1. IrSc3Y3Te2 in P-62m: r²SCAN E_form -1.00 eV per atom
2. Ir3Ru3V2 in P-6m2: r²SCAN real part of the dielectric function at 633 nm 13, imaginary part of the relative permittivity at 633 nm 46
3. RhZr3 in I-42m: r²SCAN mean Bader atomic volume of zirconium 18.5 Å³, mean Bader atomic volume of rhodium 27.1 Å³
4. Sc2CaTe4 in Imma: r²SCAN shifted to the HSE06 gap + spin-orbit coupling zero-frequency electronic refractive index 3.00, optical dielectric constant 8.99, 589 nm refractive index 3.75, Δn(λ → ∞) 0.059, birefringence at 589 nm 0.331, photon energy at which the direct absorption coefficient reaches 1 μm⁻¹ 1.49 eV